{"formula": "Pb₆S₅", "sg": "C2/m, no. 12", "case": "+1% (001) biaxial strain", "xc": "r²SCAN", "lattice parameter a [Å]": 7.252, "lattice constant b [Å]": 12.58, "c lattice constant [Å]": 7.170, "ρ [g/cm3]": 7.569, "average nearest-neighbor distance ⟨dNN⟩ [Å]": 2.951, "d_min(S–first shell) [Å]": 2.947}
{"formula": "Al₃B₂P₅", "sg": "R3m, no. 160", "xc": "PET-MAD-S 1.6 (machine-learned potential)", "remark": "without LO-TO splitting", "maximum zone-center phonon frequency (no LO-TO splitting) [cm^-1]": 709}
{"formula": "Zr6AlN", "sg": "R-3", "xc": "GGA-PBEsol", "remark": "without LO-TO splitting", "maximum zone-center phonon frequency (no LO-TO splitting) [cm^-1]": 541}
{"formula": "MgInAlTe₄", "sg": "I4̄, no. 82", "xc": "SCAN", "remark": "doubtful: it includes the strain energy of another functional's geometry", "formation energy [eV atom⁻¹]": -0.61}
{"formula": "MgLa₂SiO₆", "sg": "R3̄, no. 148", "xc": "vdW-DF-cx", "calculated smallest direct gap [eV]": 4.081}
{"formula": "Li₆YLuP₄", "sg": "C2/m, no. 12", "xc": "HISS", "remark": "doubtful", "electron effective mass m* [m_e]": 0.33}
{"formula": "NiCu", "sg": "Pm3̄m, no. 221", "xc": "AM05", "DOS within ~0.2 eV of EF [states/eV per atom]": 1.570, "Fermi-surface average of vF [10⁵ m/s]": 1.898, "DOS spin polarization near EF [%]": -49.50, "largest local magnetic moment (spin contribution) [μ_B]": 0.206}
{"formula": "TiPdNiAl", "sg": "F-43m", "xc": "AM05", "formation energy [eV atom⁻¹]": -0.67}